Simulation summary

Task: estimate the PET-OMat-S (machine-learned potential) result for gallium substituting for cadmium (Ga_Cd) in CdZn₃SO₃ (space group Pm) (biaxially strained by +1.5% in the ordered crystal's own (001) plane, 1 out of 4).
Answer: energy of substitution -0.7 eV